Simulation summary

Calculations on tetragonal Ca4BiSeSI in I-4m2 with WC yield an energy of formation of -1.59 eV per atom.
With hybrid DFT (HSE06), we obtain for chalcopyrite zinc germanium nitride an elastic Debye temperature of 613.0 K.
With PET-OMat-S (machine-learned potential), we obtain for cubic NiInGe in F-43m a lowest optical phonon at the zone centre (negative if imaginary) of 140.6 cm⁻¹.
Calculations on orthorhombic Mg2GaSi in Amm2 with PET-OMat-S (machine-learned potential) yield a lowest optical phonon at the zone centre (negative if imaginary) of 120.3 cm⁻¹.
Calculations on monoclinic Sr6S5Te in C2/m (cell parameters taken from Ba6S5Te) with GW (G0W0@r²SCAN) yield a calculated band gap of 4.01 eV.
With DFT (PBEsol), we obtain for PtRu3 in Pm-3m an electron-phonon coupling constant λ of 0.568 and an electrons' mean free path at 300 K of 5.536 nm.
Calculations on trigonal CaRh2O6 in P-31m with PBEsol+SOC yield a net moment of 0.21 μB per atom.
With DFT (PBEsol), we obtain for tetragonal RbMgSb in P4/nmm (remark: without LO-TO splitting) a top optical phonon of 259 cm⁻¹.